DFT results

Q: What does rev-vdW-DF2 give for a film with its surfaces parallel to the (10-10) planes of Pt2Nb3Ti4 (approximately 8 Å thick, indexed in the ordered unit cell, with Pd on the outermost Pt sites)?
A: The calculated electronic band gap is 0.00 eV.

Q: What does SevenNet-0 (machine-learned potential) give for GaIn2Te2Se(100) in I4mm (film thickness 6.3 Å)?
A: The γ_surf is 0.17 J/m2.

Task: estimate the HSE06 hybrid DFT result for a neutral Mn-on-Cu antisite in TlCuMnSe2 in I-4m2 (25-atom cell, from the pure elements) (remark: not the ground state; doubtful: it includes the strain energy of another functional's geometry).
Answer: defect formation enthalpy ΔHf 0.47 eV

Q: What does r2SCAN meta-GGA give for AuHg3Pt4Zr in Fmm2?
A: The V/N is 18.1 Å³ per atom.

Task: estimate the DFT (PBEsol) result for Ti4CoZn3 in P4/mmm.
Answer: lowest optical-branch frequency at the BZ center (negative for an imaginary mode) 70.11 cm⁻¹

Task: estimate the PET-MAD-S 1.6 (machine-learned potential) result for a neutral vacancy on the aluminum sublattice (V(Al)) in Al2PdPt2Zr3Mg in Cm (vs. pure elements, 27 atoms/cell).
Answer: defect formation enthalpy ΔHf 2.37 eV

Task: estimate the DFT (PBEsol) result for the (10-10) surface of ZrNiAuAl in P-3m1 (11.0 Å film).
Answer: electron work function 3.92 eV

Q: What does DFT-LDA give for a neutral native barium interstitial (Ba(i)) in CaSrBa2 in P4mm (simulation box of 32 atoms)?
A: The density of states within about 0.4 eV of the Fermi energy is 1.208 states/eV per atom.

Q: What does HSE06 hybrid DFT give for a neutral Cu interstitial in CaInAlF6 in P312 (27-atom cell)?
A: The displacement d_max of the most displaced host atom is 0.358 angstrom.

Task: estimate the DFT-LDA result for SnCa2Te3(11-20) in P-3m1 (film thickness 8.9 Å).
Answer: EA 3.39 eV

Task: estimate the PBEsol+DMFT result for AlPdAg7 in Imm2.
Answer: calculated electronic band gap 0.00 eV

Q: What does r2SCAN+D3(BJ) give for the (100) surface of CaAg2SiSe4 in I222 (14.1 Å film)?
A: The IP is 5.22 eV.

Task: estimate the GAM result for Ti3VTe8 in R-3m.
Answer: density of states within about 0.4 eV of the Fermi energy 0.606 states/eV per atom, spin polarisation in the vicinity of the Fermi level 26.64 % and maximum spin magnetic moment on a single atom 1.724 μ_B

Q: What does r2SCAN meta-GGA give for MoZnN2(11-20) in P63/mmc (film thickness 7.2 Å)?
A: The mean NN distance is 1.921 angstrom, the slab thickness between the outermost nuclei is 6.166 angstrom and the shortest interatomic distance d_min is 1.867 angstrom.

Task: estimate the BLYP result for the (010) surface of MgPb2Sn2Se5 in Imm2 (12.0 Å film) (remark: doubtful: it includes the strain energy of another functional's geometry).
Answer: γ_surf 0.01 J/m2

Q: What does r2SCAN meta-GGA give for a gallium-on-zinc substitution (Ga(Zn)) (site 1 of 3) in Zn5CuHf6 in C2/m (1-in-10 replacement)?
A: The density of states within about 0.4 eV of the Fermi energy is 0.530 states/eV per atom.

Q: What does rev-vdW-DF2 give for neutral boron at an interstitial site (B(i)) in PdIrGe2 in Pmn21 (vs. pure elements, 32 atoms/cell) (remark: doubtful: it includes the strain energy of another functional's geometry)?
A: The defect formation enthalpy ΔHf is 2.08 eV.

Task: estimate the DFT (PBEsol) result for a (010) film of MnFe6Al5 (about 12 Å thick ({110} on the underlying cubic axes), with Mg for the outermost Al).
Answer: net spin moment 0.73 μB/atom

Q: What does r2SCAN meta-GGA give for a film with its surfaces parallel to the (100) planes of AlGaMn4 (approximately 8 Å in thickness, {110}-oriented with respect to the parent tetragonal axes)?
A: The net spin moment is 1.90 μB/atom.

Q: What does r2SCAN meta-GGA give for a neutral vacancy on the hafnium sublattice (V(Hf)) in HfCaO3 in Imma (simulation box of 30 atoms)?
A: The net spin magnetization integrated over the cell is 4.001 μ_B and the maximum spin magnetic moment on a single atom is 0.526 μ_B.

Q: What does TASK give for fluorite CaF2(311) (film thickness 11.5 Å)?
A: The IP is 7.60 eV.
Experiment gives CaF2 (Fm-3m) an ionisation energy of 11.96 eV (printed as work function, counted from valence band top).

Task: estimate the HSEsol result for a lead-on-indium substitution (Pb(In)) in In2Ti6N in P4/mmm (1-in-8 replacement).
Answer: density of states within about 0.4 eV of the Fermi energy 0.795 states/eV per atom

Task: estimate the HSE06 hybrid DFT result for a zinc-on-cadmium substitution (Zn(Cd)) in CdMg3Se4 in P-43m (1-in-8 replacement).
Answer: calculated maximum bandgap in the neighbourhood of the Fermi energy 3.022 eV and calculated E_gap (HOMO-LUMO) 3.022 eV

Q: What does DFT (PBEsol) give for ULiN2(001) in I41/amd (film thickness 13.8 Å)?
A: The electron work function is 1.80 eV.

Task: estimate the r2SCAN meta-GGA result for BaSr2Ag3O6 in C2/m.
Answer: E_f -1.64 eV atom⁻¹

Q: What does BEEF-vdW give for AuPd3YB in P-31m?
A: The density of states within about 0.4 eV of the Fermi energy is 0.400 states/eV per atom.

Q: What does DD-r2SCANH give for a beryllium-on-silicon substitution (Be(Si)) in Zn2SiO4-II (1-in-6 replacement)?
A: The calculated maximum bandgap in the neighbourhood of the Fermi energy is 2.651 eV, the calculated E_gap (HOMO-LUMO) is 2.541 eV, the net spin magnetization integrated over the cell is 2 μ_B and the maximum spin magnetic moment on a single atom is 0.433 μ_B.
Measurements on undoped Zn2SiO4 (willemite, R-3) find a band gap of 5.4 eV.

Q: What does DFT (PBEsol) give for Ir2LaGe2(100) in P4/nmm (film thickness 4.3 Å)?
A: The density of states within about 0.2 eV of the Fermi energy is 0.648 states/eV per atom.

Task: estimate the optB88-vdW result for a neutral Ba vacancy (site 2 of 2) in Ba3PbSn2O9 in P-3m1 (30-atom cell, from the pure elements) (remark: doubtful: it includes the strain energy of another functional's geometry).
Answer: defect formation enthalpy ΔHf 9.66 eV

Task: estimate the HSE06 hybrid DFT result for ZnSnSbBi(11-20) in R3m (film thickness 6.8 Å) (remark: doubtful: this k-mesh is coarse for a metal).
Answer: electron work function 4.91 eV

Q: What does OFR2 give for ZnNb4Si in P4/mcc (remark: doubtful: it includes the strain energy of another functional's geometry)?
A: The E_f is -0.31 eV atom⁻¹.

Q: What does r2SCAN-L give for InPd2SrSi in P4/nmm?
A: The density of states within about 0.4 eV of the Fermi energy is 0.532 states/eV per atom.